Computed values

A (010) slab of magnesium osmium oxide MgOsO4 (Cmmm) (9.7 Å thick layer) was studied in rev-vdW-DF2, where its electron work function equals 5.89 eV.
Within GGA-PBEsol, the (10-10) surface of ScNi2Sb (P63/mmc) (7.2 Å film) is found to have an electron work function of 3.74 eV.
A (100) slab of Nb-Rh compound Nb2Rh (I4/mcm) (9.3 Å thick layer) was studied in r²SCAN, where its electron work function equals 3.84 eV.
Within r²SCAN, Sb4Se3Te3(010) surface (Immm) (6.0 Å thick layer) is found to have an electron work function of 4.20 eV.
Within HSE06, a (100) slab of titanium molybdenum nitride Ti3MoN2 (C2/m) (12.7 Å thick layer) is found to have an electron work function of 3.25 eV.
A (110) slab of V-Cr compound V4Cr5 (I4/mmm) (18.3 Å thick layer) was studied in HSE06, where its electron work function equals 4.94 eV.
Within LDA, a (110) slab of Hf-Zn-In compound Hf2ZnIn (P4/mmm) (4.3 Å thick layer) is found to have an electron work function of 3.97 eV.
Within r²SCAN, a (11-20) slab of Y-Ru-Cu-Zn compound Y4RuCu2Zn (R-3m) (9.7 Å thick layer) is found to have an electron work function of 3.22 eV.
Within mBEEF, a (100) slab of scandium aluminum germanide ScAlGe (Cmcm) (3.9 Å thick layer) is found to have an electron work function of 3.87 eV.
A (100) slab of scandium indium gallium nitride Sc2In2GaN5 (C2/m) (4.6 Å thick layer) was studied in r²SCAN (remark: doubtful), where its electron work function equals 4.84 eV.
Within GGA-PBEsol, a (010) surface slab of strontium silicide Sr5Si4 (~7 Å thick, outermost Sr replaced by Ba) is found to have an electron work function of 2.85 eV.
A (100) slab of Ti-W compound TiW2 (I4/mmm) (11.0 Å thick layer) was studied in r²SCAN, where its electron work function equals 3.92 eV.